the reaction BHCl* → BCl* + H* on Ir(111); harmonic transition-state theory on rev-vdW-DF2 (remark: this method missed its lab check on barriers; the saddle is mainly another motion than the bond's breaking); log10 of the forward rate coefficient in s⁻¹ at 200 °C 11.8; log10 of the forward rate coefficient in s⁻¹ at 300 °C 12.0; log10 of the forward rate coefficient in s⁻¹ at 400 °C 12.2; log10(k_rev/s⁻¹) at 300 °C, per site at unit coverages 2.6
the reaction CHCHC* → CHC* + CH* on Mo(321); harmonic transition-state theory on rev-vdW-DF2 (remark: this method missed its lab check on barriers); log10 of the forward rate coefficient in s⁻¹ at 200 °C 4.5; log10 of the forward rate coefficient in s⁻¹ at 300 °C 6.1; log10 of the forward rate coefficient in s⁻¹ at 400 °C 7.2; log10(k_rev/s⁻¹) at 300 °C, per site at unit coverages 1.7
CH2OH* → CH2* + OH* on N/Ti-terminated TiN(100); harmonic transition-state theory on RPBE//rev-vdW-DF2; log10 of the forward rate coefficient in s⁻¹ at 200 °C 6.5; log10 of the forward rate coefficient in s⁻¹ at 300 °C 7.7; log10 of the forward rate coefficient in s⁻¹ at 400 °C 8.6; log10(k_rev/s⁻¹) at 300 °C, per site at unit coverages 4.7
the reaction CH3CH(CH3)NCHCNC(CH2)CH3* → CH3CH(CH2)NCHCNC(CH2)CH3* + H* on Ni-terminated δ-Ni2Si(100) (axes b < a < c); harmonic transition-state theory on RPBE//rev-vdW-DF2; log10 of the forward rate coefficient in s⁻¹ at 200 °C -2.1; log10 of the forward rate coefficient in s⁻¹ at 300 °C 0.3; log10 of the forward rate coefficient in s⁻¹ at 400 °C 2.0; log10(k_rev/s⁻¹) at 300 °C, per site at unit coverages 9.3
the reaction SiCH3* + H* → CH4* + Si* on Si-terminated C49-TiSi2(021) (axes a < c < b); harmonic transition-state theory on RPBE//rev-vdW-DF2; log10 of the forward rate constant in site⁻¹ s⁻¹ at 200 °C and unit coverages -7.7; log10 of the forward rate constant in site⁻¹ s⁻¹ at 300 °C and unit coverages -4.0; log10 of the forward rate constant in site⁻¹ s⁻¹ at 400 °C and unit coverages -1.4; log10(k_rev/s⁻¹) at 300 °C, per site at unit coverages -3.1
the reaction SiI3OC(CH3)(CHC(CH3)(O))* → SiI2OC(CH3)(CHC(CH3)(O))* + I* on Si-terminated MnP-type RhSi(011) (axes b < a < c); harmonic transition-state theory on r2SCAN+rVV10//rev-vdW-DF2 (remark: the same calculation in rev-vdW-DF2 missed its lab check on barriers; a lower, chelated state may have been missed); log10 of the forward rate coefficient in s⁻¹ at 200 °C 7.7; log10 of the forward rate coefficient in s⁻¹ at 300 °C 8.7; log10 of the forward rate coefficient in s⁻¹ at 400 °C 9.4
reaction Al(CH3CH(CH2)CH3)* → Al* + CH3CH(CH2)CH3* on Al/Sc-terminated Al3Sc(111) precovered with 13.8 Al per nm², slab area 1.16 × 10⁻¹⁴ cm² per cell; harmonic transition-state theory on r2SCAN+rVV10//rev-vdW-DF2 (remark: the same calculation in rev-vdW-DF2 missed its lab check on clean surfaces' barriers); log10 of the forward rate coefficient in s⁻¹ at 200 °C 1.9; log10 of the forward rate coefficient in s⁻¹ at 300 °C 3.7; log10 of the forward rate coefficient in s⁻¹ at 400 °C 5.0; log10(k_rev/s⁻¹) at 300 °C, per site at unit coverages 7.8
COH(a) → OH(a) + C(a) on the copper (111) surface; harmonic transition-state theory on rev-vdW-DF2 (remark: this method missed its lab check on barriers); log10 of the forward rate coefficient in s⁻¹ at 200 °C -9.3; log10 of the forward rate coefficient in s⁻¹ at 300 °C -5.3; log10 of the forward rate coefficient in s⁻¹ at 400 °C -2.6
the reaction SiH3SiH2SiH2* → SiH3SiH2* + SiH2* on Si-terminated NiSi2(111); harmonic transition-state theory on r2SCAN+rVV10//rev-vdW-DF2 (remark: the same calculation in rev-vdW-DF2 missed its lab check on barriers); log10 of the forward rate coefficient in s⁻¹ at 200 °C 4.7; log10 of the forward rate coefficient in s⁻¹ at 300 °C 6.0; log10 of the forward rate coefficient in s⁻¹ at 400 °C 7.0; log10(k_rev/s⁻¹) at 300 °C, per site at unit coverages 3.2
Co(CO)3(NO)* → Co(CO)3* + NO* on Co(0001); harmonic transition-state theory on RPBE//rev-vdW-DF2 (remark: a ligand is bound by another atom than usual; it probably has a faster way to split); log10 of the forward rate coefficient in s⁻¹ at 200 °C 12.2; log10 of the forward rate coefficient in s⁻¹ at 300 °C 12.4; log10 of the forward rate coefficient in s⁻¹ at 400 °C 12.6; log10(k_rev/s⁻¹) at 300 °C, per site at unit coverages 8.7
the reaction SiH2* → SiH* + H* on Si-terminated Mo5Si3(110); harmonic transition-state theory on r2SCAN+rVV10//rev-vdW-DF2 (remark: the same calculation in rev-vdW-DF2 missed its lab check on barriers); log10 of the forward rate coefficient in s⁻¹ at 200 °C 10.9; log10 of the forward rate coefficient in s⁻¹ at 300 °C 11.2; log10 of the forward rate coefficient in s⁻¹ at 400 °C 11.4; log10(k_rev/s⁻¹) at 300 °C, per site at unit coverages 8.0
the reaction Ru(EtCp)2* → Ru(cyclo[C(CHCH3)CHCHCHCH])(EtCp)* + H* on Ru(0001) precovered with 1.3 (EtCp) per nm², 1.59 nm² cell; harmonic transition-state theory on RPBE//rev-vdW-DF2 (remark: may be too fast, as any rise to the separated fragments isn't counted; the reactant is unbound in this method, so this means little); log10 of the forward rate coefficient in s⁻¹ at 200 °C 4.0; log10 of the forward rate coefficient in s⁻¹ at 300 °C 5.6; log10 of the forward rate coefficient in s⁻¹ at 400 °C 6.7